adsorbed SiH₂F₂ on the Ni-terminated (100) surface of δ-Ni₂Si (axis convention b < a < c)
functional: RPBE//rev-vdW-DF2
remark: the same calculation in rev-vdW-DF2 missed its lab check
Ead (negative = bound): -1.15 eV
ΔE_form with HF, SiH₄ and H₂ gases as the energy reference: -3.37 eV

RuCl₃* on Ru(0001)
functional: r2SCAN+rVV10//rev-vdW-DF2
remark: the same calculation in rev-vdW-DF2 missed its lab check; some starts fell apart, so it may be short-lived
Ead (negative = bound): -5.27 eV
energy of formation from Ru(s), HCl(g) and H₂(g): -2.92 eV

SiH₄ on Si(100)-(2×1) with each dimer atom capped by a single Br, coverage 0.85 per nm², intact
functional: ωB97M-V//r2SCAN+rVV10
remark: not checked against measurements
energy of adsorption, negative when adsorption is favorable: -0.18 eV

Al(CH3CH(CH2)CH3)2(Me-amd) adsorbed on Al-terminated θ-CuAl2(001), Me-amd: N,N'-dimethylacetamidinate
functional: rev-vdW-DF2
remark: this method missed its lab check
Ead (negative = bound): -1.92 eV
ΔE_form (ref. Al(s), CH₄(g), NH₃(g), H₂(g)): 6.52 eV

NH2 adsorbed on bare β-Si3N4(0001), coverage 0.67 per nm², intact
functional: RPBE-D3//r2SCAN+rVV10
remark: not checked against measurements; the surface is metastable, as it has a lower form
energy of adsorption, negative when adsorption is favorable: -3.20 eV

SiMe3(NMe2) adsorbed on bare W(110), coverage 0.88 per nm², intact
functional: r2SCAN+rVV10
remark: this method missed its lab check
energy of adsorption, negative when adsorption is favorable: -1.38 eV

TiCl₄ adsorbed on the hydroxylated (0001) surface of α-Al₂O₃ carrying 5.1 terminal and 5.1 bridging OH per nm², coverage 0.73 per nm², intact
functional: rev-vdW-DF2//r2SCAN+rVV10
remark: not checked against measurements
energy of adsorption, negative when adsorption is favorable: -0.89 eV

RhCl(PF₃)₂* on NH-precovered Rh(111), 5.7 NH nm⁻², 1.57 nm² cell
functional: rev-vdW-DF2
remark: this method missed its lab check on clean surfaces
Ead (negative = bound): -3.11 eV

adsorbed Si₂H₆ on a fluorinated monoclinic ZrO₂ (1̄11) surface carrying 18.0 F atoms per nm², coverage 0.75 per nm², intact
functional: rev-vdW-DF2//r2SCAN+rVV10
remark: not checked against measurements; the surface is metastable, as it has a lower form
energy of adsorption, negative when adsorption is favorable: -0.35 eV

SiMe2(NMe2)2 adsorbed on hydroxylated wurtzite ZnO(10-10), with 3.0 terminal OH, 3.0 bridging OH and 3.0 H2O per nm², coverage 0.75 per nm², intact
functional: RPBE-D3//r2SCAN+rVV10
remark: not checked against measurements
energy of adsorption, negative when adsorption is favorable: -0.75 eV

SiH(NMe2)3 adsorbed on bare AlN(10-10), coverage 1.08 per nm², intact
functional: HSE06-D3//r2SCAN+rVV10
remark: not checked against measurements; at best metastable, as a reacted form is lower in r2SCAN+rVV10
energy of adsorption, negative when adsorption is favorable: -2.81 eV

MeNH2 adsorbed on α-quartz SiO2(0001) with 9.7 geminal silanols per nm², coverage 0.70 per nm², intact
functional: ωB97M-V//r2SCAN+rVV10
remark: the same calculation in r2SCAN+rVV10 missed its lab check
energy of adsorption, negative when adsorption is favorable: -0.61 eV

SiH2(NHtBu)2 adsorbed on fluorinated monoclinic HfO2(-111), with 18.3 F per nm², coverage 0.76 per nm², intact
functional: rev-vdW-DF2//r2SCAN+rVV10
remark: not checked against measurements; the surface is metastable, as it has a lower form; a bond of the surface opens
energy of adsorption, negative when adsorption is favorable: -0.92 eV

CH₂CNH* on Cu(111)
functional: RPBE//rev-vdW-DF2
remark: the same calculation in rev-vdW-DF2 missed its lab check
Ead (negative = bound): 0.24 eV
ΔE_form with CH₄, NH₃ and H₂ gases as the energy reference: 4.67 eV

I_ad on the Ni/Si-terminated (111) facet of NiSi
functional: optB88-vdW//rev-vdW-DF2
remark: the same calculation in rev-vdW-DF2 missed its lab check
Ead (negative = bound): -2.80 eV
reaction energy of formation from gaseous HI and gaseous H₂: -1.72 eV

AlH(CH₃)F(ads) on Al₃Ta(110) with Al termination
functional: RPBE//rev-vdW-DF2
remark: the same calculation in rev-vdW-DF2 missed its lab check
Ead (negative = bound): -1.45 eV
ΔE_form (ref. Al(s), CH₄(g), HF(g), H₂(g)): -1.66 eV

ZnMe2 adsorbed on a free monolayer of MoS2, coverage 0.72 per nm², intact
functional: RPBE-D3//r2SCAN+rVV10
remark: not checked against measurements
energy of adsorption, negative when adsorption is favorable: -0.41 eV

HF on H-terminated Si₀.₅Ge₀.₅(100)-(2×1), with one H per dimer atom, coverage 0.82 per nm², intact
functional: RPBE-D3//r2SCAN+rVV10
remark: not checked against measurements; one random arrangement of the alloy
energy of adsorption, negative when adsorption is favorable: -0.16 eV

CHF3 adsorbed on hydroxylated anatase TiO2(001), with 4.7 terminal OH per nm², coverage 0.78 per nm², intact
functional: RPBE-D3//r2SCAN+rVV10
remark: not checked against measurements; the real surface's reconstruction is left out
energy of adsorption, negative when adsorption is favorable: -0.27 eV

H₂O on Si-terminated tetragonal MoSi₂(112) in the presence of preadsorbed oxygen (7.3 × 10¹⁴ atoms/cm²), 1.24 nm² cell
functional: r2SCAN+rVV10//rev-vdW-DF2
remark: the same calculation in rev-vdW-DF2 missed its lab check on clean surfaces; the surface itself rearranges; the layer rearranges into a lower form than its reference; the layer has a lower arrangement that the search missed; may include a further rebuilding of the surface
Ead (negative = bound): -0.86 eV
ΔΔE_ads vs. clean surface (positive = weaker binding): -0.30 eV

NH3 adsorbed on Mo(110) precovered with 10.7 O per nm², 1.12 nm² cell
functional: optB88-vdW//rev-vdW-DF2
remark: the same calculation in rev-vdW-DF2 missed its lab check on clean surfaces; the layer has a lower arrangement that the search missed
Ead (negative = bound): -1.39 eV
ΔΔE_ads vs. clean surface (positive = weaker binding): -0.27 eV

atomic O adsorbed on GaN(10-10), with one OH on each top Ga and one H on each top N, coverage 1.01 per nm²
functional: r2SCAN+rVV10
remark: not checked against measurements; a bond of the surface opens
energy of adsorption, negative when adsorption is favorable: -2.25 eV
energy of adsorption from half an isolated O₂ molecule: 0.58 eV

H₂S on clean α-MoO₃(010), coverage 0.77 per nm², intact
functional: RPBE-D3//r2SCAN+rVV10
remark: not checked against measurements
energy of adsorption, negative when adsorption is favorable: -0.19 eV

SiO on Si-terminated tetragonal WSi₂(112)
functional: rev-vdW-DF2
remark: this method missed its lab check
Ead (negative = bound): -2.45 eV
ΔE_form with H₂O, SiH₄ and H₂ gases as the energy reference: -1.14 eV

C₂H₂ on the Si-terminated C49-TiSi₂(021) surface (a < c < b)
functional: rev-vdW-DF2
remark: this method missed its lab check
Ead (negative = bound): -2.42 eV
reaction energy of formation from gaseous CH₄ and gaseous H₂: 2.09 eV

dicobalt hexacarbonyl tert-butylacetylene adsorbed on Ge(100)-(2×1), with one H on each dimer atom, coverage 0.78 per nm², intact
functional: ωB97M-V//r2SCAN+rVV10
remark: not checked against measurements
energy of adsorption, negative when adsorption is favorable: -0.78 eV

Cl* on Si-terminated CoSi₂(111) with Co preadsorbed at a coverage of 2.7 nm⁻², 1.12 nm² cell
functional: rev-vdW-DF2
remark: this method missed its lab check on clean surfaces
Ead (negative = bound): -3.30 eV
ΔΔE_ads vs. clean surface (positive = weaker binding): -0.08 eV